DFT results

PBEsol run on Rh3IrAl4 in P4/mmm, at 5 GPa finished: electronic density of states near the Fermi level (within about 0.2 eV) = 0.278 states/eV per atom
PBEsol run on Fe5 Ge1 Nb4 in #123 finished: electronic density of states near the Fermi level (within about 0.2 eV) = 0.797 states/eV per atom, spin polarisation in the vicinity of the Fermi level = 56.61 %, maximum spin magnetic moment on a single atom = 1.177 Bohr magnetons
LDA run on Co2ZrSi2 in I4/mmm, -3% uniaxial strain along [100], other dimensions held finished: electronic density of states near the Fermi level (within about 0.2 eV) = 0.485 states/eV per atom
AM05 run on Al1 Cu2 Pd1 in #123 finished: electronic density of states near the Fermi level (within about 0.2 eV) = 0.421 states/eV per atom, Fermi velocity averaged over the Fermi surface = 6.390 10⁵ m/s
r²SCAN run on Ni3N in P6322, -3% uniaxial strain along [11-20] finished: electronic density of states near the Fermi level (within about 0.2 eV) = 0.560 states/eV per atom, energy relative to the unstrained structure = 5.522 meV/atom, uniaxial stress (tension positive) = -5.980 GPa
SOGGA11 run on Mo1 Sb3 W1 in #8 finished: electronic density of states near the Fermi level (within about 0.2 eV) = 0.439 states/eV per atom
PBEsol run on Ti2W5 in C2/m, +1.6% uniaxial strain along [010], other dimensions held finished: electronic density of states near the Fermi level (within about 0.2 eV) = 0.801 states/eV per atom, energy relative to the unstrained structure = 4.722 meV/atom, uniaxial stress (tension positive) = 6.313 GPa
TM run on Cr1 Fe1 Ir2 in #47 (remark: doubtful) finished: electronic density of states near the Fermi level (within about 0.2 eV) = 0.870 states/eV per atom, Fermi velocity averaged over the Fermi surface = 3.590 10⁵ m/s, spin polarisation in the vicinity of the Fermi level = -5.62 %, maximum spin magnetic moment on a single atom = 2.567 Bohr magnetons
r²SCAN run on thallium(I) selenide in #164 finished: electronic density of states near the Fermi level (within about 0.2 eV) = 0.036 states/eV per atom, VRH shear modulus G = 8.47 GPa, Hill-averaged Young's modulus = 21.88 GPa, C11 = 37.49 GPa, C12 = 12.52 GPa, C13 = 14.70 GPa
PBEsol run on Ga2 Hf1 Zn1 in #123 finished: electronic density of states near the Fermi level (within about 0.2 eV) = 0.271 states/eV per atom, Fermi velocity averaged over the Fermi surface = 8.661 10⁵ m/s, VRH shear modulus G = 69.48 GPa, Hill-averaged Young's modulus = 174.3 GPa, C11 = 200.0 GPa, C12 = 74.60 GPa
r²SCAN run on In3BSb4 in R-3m, at 6 GPa (remark: doubtful: it relaxed to a cell whose proportions differ from the given one's by over 8%) finished: electronic density of states near the Fermi level (within about 0.2 eV) = 0.455 states/eV per atom
HSE06 run on U2 W1 in #139 finished: electronic density of states near the Fermi level (within about 0.2 eV) = 1.488 states/eV per atom, Fermi velocity averaged over the Fermi surface = 3.215 10⁵ m/s